crystal & system & method & remark & result \\
\hline
monoclinic HfO$_{2}$ & hafnium-site chromium, charge -2, spin 2, about C1 symmetry, nucleus: Hf with 7 O at 2.04 to 2.28 Å, 3.48 Å from the atom with the most spin, mean of 2 alike & DD-PBE0 on HSE06 geometries & - & integrated spin magnetization in the atom's Voronoi volume 0.004 electrons \\
amorphous SiO$_{2}$ surface with Si-CH$_{3}$ species at an areal density of 4.1 nm⁻² & O atom (bonded to O and Si of the surface) of adsorbed atomic O, coverage 0.69 per nm² & r²SCAN ΔSCF on r²SCAN+rVV10 geometries & its lab check passed, but had no case like this; one small patch, and a learned potential made the glass; at best metastable, as a reacted form is lower; a bond of the surface opens & O 1s BE shift from the substrate line (initial-state part only) 1.18 eV \\